First-principles data

With PBEsol, we obtain for orthorhombic MgPb2SSe2(100) surface (Imm2) (6.1 Å thin film) a theoretical band gap Eg of 0.00 eV. With HISS, we obtain for orthorhombic InGa2Sb3(010) surface (Cmc2_1) (11.4 Å thin film) a theoretical band gap Eg of 0.98 eV. Calculations on HfTiSe4 (Imma) with PBEsol yield a theoretical band gap Eg of 0.00 eV. With vdW-DF2, we obtain for trigonal Rh3NiAl6(11-20) surface (P3m1) (8.2 Å thin film) a theoretical band gap Eg of 0.00 eV. Calculations on hexagonal Mg2Ni3In (P6_3/mmc) with HSE12s yield a theoretical band gap Eg of 0.00 eV. Calculations on orthorhombic YRh2B2C (Fmmm) with PBEsol+SOC yield a theoretical band gap Eg of 0.00 eV. With HISS, we obtain for hexagonal SrCuGe(11-20) surface (P6_3/mmc) (6.2 Å thin film) a theoretical band gap Eg of 0.00 eV. Calculations on trigonal Li3CeSb2(10-10) surface (P-3m1) (15.7 Å thin film) with HSE06 yield a theoretical band gap Eg of 0.44 eV.